Calculated properties

Task: estimate the GGA-PBE result for rhombohedral germanium telluride ((0001) biaxial strain, ε = -3%) (remark: without LO-TO splitting).
Answer: highest zone-center phonon 154 cm⁻¹
Experiment gives unstrained GeTe (rhombohedral, R3m) a highest zone-centre phonon of 123 cm⁻¹ (A1 mode, Raman).

Task: estimate the GGA-PBEsol result for B1 strontium sulfide (+4.5% biaxial strain in (111), no Poisson relaxation).
Answer: static dielectric constant 14.1
When unstrained SrS (Fm-3m) is measured, the static permittivity is 9.4.

Task: estimate the GGA-PBEsol result for W5Nb3 (#155).
Answer: volume 16.6 Å³ per atom

Task: estimate the GGA-PBEsol result for WNbC2 (P-6m2) (on the lattice of TaNbC2).
Answer: density of states within about 0.2 eV of the Fermi level 0.531 states/eV per atom, mean Fermi velocity 3.541 10⁵ m/s, Drude plasma energy (mean over directions) 4.298 eV, Drude plasma energy (in the basal plane) 5.037 eV, Drude plasma energy (along c) 2.163 eV and resistivity times mean free path, ρλ (mean over directions) 11.27 10⁻¹⁶ Ω m²